DFT results

Calculations on Y4SiGe3 [Cm] with PBEsol yield a formation energy per atom of -1.0 eV atom⁻¹. With PET-OMAD-S (machine-learned potential), we obtain for Al5Zn3 [Cmmm, orthorhombic] a formation energy per atom of 0.0 eV atom⁻¹.